* TiTe$_2$ (space group No. 136): r2SCAN formation energy -0.69 eV per atom; vs measured: TiTe2 (P-3m1): formation enthalpy = -50.9 kcal/mol
* monoclinic Ba$_2$BiTaO$_6$: r2SCANh formation energy -2.76 eV per atom
* NiFeVO$_4$ (space group No. 91): r2SCAN+U formation energy -1.90 eV per atom
* Sr$_4$PCl$_5$ (space group No. 71): r2SCAN formation energy -2.48 eV per atom
* Rb$_3$Cd$_2$As$_2$F$_{13}$ (space group No. 12): r2SCAN formation energy -2.57 eV per atom
* CsTeF$_7$ (space group No. 146): r2SCAN formation energy -2.38 eV per atom
* NdCuGa$_3$ (space group No. 107): r2SCAN formation energy -0.59 eV per atom
* olivine-type lithium cobalt arsenate: r2SCAN+U formation energy -1.71 eV per atom
* ordered Ba$_{0.5}$Sr$_{0.5}$VO$_3$ (space group No. 123): r2SCAN formation energy -3.00 eV per atom
* KAu$_2$In (space group No. 63): r2SCAN formation energy -0.30 eV per atom
* RbIn$_4$ (space group No. 139): r2SCAN formation energy -0.24 eV per atom
* CoFe$_2$GeO$_6$ (space group No. 146): r2SCAN+U formation energy -1.65 eV per atom